Computed values

Crystal & Case & Theory & Remark & Adsorption energy E_ads (negative = exothermic) [eV] \\
\hline
CF2/α-cristobalite SiO2(101), surface groups: 2.4 OSiMe3 nm⁻² + 2.4 OH nm⁻² & adsorbed without dissociation, 0.61/nm² & ωB97M-V//r2SCAN+rVV10 & not checked against measurements; one of several forms of this termination; at best metastable, as a reacted form is lower in r2SCAN+rVV10 & -0.38 \\